Formula; Symmetry; Case; Method; Remark; Result
SnZnSSe; R3m; -; DFT-PBEsol; -; lowest optical phonon at the zone centre (negative if imaginary) 24.55 cm⁻¹
ordered CsEuAs₀.₅Sb₀.₅; P4mm; -; DFT-PBEsol; -; energy of formation -0.80 eV/atom
intermetallic K₂NaBi; P6₃/mmc; -; BEEF-vdW; -; "shear modulus (Hill average) 8.33 GPa; Young's modulus (Hill average) 20.40 GPa; elastic constant C11 26.32 GPa; elastic constant C12 8.14 GPa; elastic constant C13 5.19 GPa; elastic constant C33 22.47 GPa"
intermetallic Sc₄Pd₂AgIn; R-3m; -; DFT-PBEsol; -; energy of formation -0.62 eV/atom
intermetallic Fe₉Al₂Ga; C2/c; -; DFT-HSE06; doubtful: it includes the strain energy of another functional's geometry; energy relative to the Immm order -1.201 meV/atom
Ag2ZnSiS4; Pc; -; DFT-PBEsol; -; hole mass (harmonic mean over directions) 0.780 m_e
InNbF₈ (indium niobium fluoride); Amm2; -; PET-MAD-S 1.6+D3(BJ) (machine-learned potential); without LO-TO splitting; top optical phonon 716 cm-1
ordered In₀.₂₅Ga₀.₅Al₀.₂₅As; I-4; -; DFT-HSE06; -; energy of formation -0.48 eV/atom
Hf₄Zr₂FeAs₂ (hafnium zirconium iron arsenide); Amm2; -3% axial strain in the [010] direction; DFT (LDA); -; density of states within about 0.2 eV of the Fermi level 0.958 states/eV per atom
ordered TiCuGe₀.₅Si₀.₅Sb; P-4m2; -; PET-OMat-S (machine-learned potential); -; "elastic constant C44 44.61 GPa; Poisson's ratio (Hill average) 0.326; longitudinal speed of sound in a polycrystal 4.615 km/s; transverse speed of sound in a polycrystal 2.347 km/s; elastic Debye temperature 304.1 K"
Ir3Co4; R3m; +1% uniaxial strain along [1-100]; DFT-r2SCAN; -; "density of states within about 0.2 eV of the Fermi level 0.939 states/eV per atom; spin polarisation near the Fermi level -40.76 %; largest spin moment on one atom 2.029 μB"
intermetallic Sc₂Pt₂Al; Immm; -; DFT-r2SCAN; -; energy of formation -1.22 eV/atom
ZrTiW₂C₃ (zirconium titanium tungsten carbide); Cm; -; PET-OMat-S (machine-learned potential); -; "shear modulus (Hill average) 146.4 GPa; Young's modulus (Hill average) 363.0 GPa; Poisson's ratio (Hill average) 0.240; longitudinal speed of sound in a polycrystal 6.376 km/s; transverse speed of sound in a polycrystal 3.731 km/s; elastic Debye temperature 534.5 K"
Ag₃AuHg₂O₈ (silver gold mercury oxide); P-1; -; BEEF-vdW; -; theoretical smallest direct gap 0.882 eV
PbHgTe2; Amm2; at 4 GPa; r2SCAN+rVV10; -; "lattice constant a 4.509 Å; lattice constant b 4.125 Å; lattice constant c 12.35 Å; density 9.582 g/cm³; mean distance to the nearest neighbour 2.986 Å; mean distance from the Te site to its first shell of neighbours 3.243 Å"
Be2F3I; Cm; -; rev-vdW-DF2; -; volume 19.0 Å³/atom